Computed values

At the WC level, PtNi6 intermetallic (space group No. 12) (spin polarization neglected) (remark: doubtful: it includes the strain energy of another functional's geometry) shows an energy with respect to the ferromagnetically initialized state of 44.96 meV per Ni atom.
At the PW91 level, Ni (space group Fm-3m) (spins alternating (111) planes) (remark: doubtful: it includes the strain energy of another functional's geometry) shows an energy with respect to the ferromagnetically initialized state of 54.64 meV per Ni atom.
According to PBE+U, nickel tungstate (NiWO4) (space group No. 13) (magnetic moments reversed on every other (001) plane) (remark: doubtful: it includes the strain energy of another functional's geometry) has an energy with respect to the ferromagnetically initialized state of 6.37 meV per Ni atom.
According to AM05, spinel Ni2ZnO4 (magnetic moments reversed on every other (001) plane) (remark: doubtful: it includes the strain energy of another functional's geometry) has an energy with respect to the ferromagnetically initialized state of 25.35 meV per Ni atom.
At the GGA-PBEsol level, Pt3Ni4 (space group C2/m) (spins alternating (010) planes) (remark: doubtful: it includes the strain energy of another functional's geometry) shows an energy with respect to the ferromagnetically initialized state of 41.16 meV per Ni atom.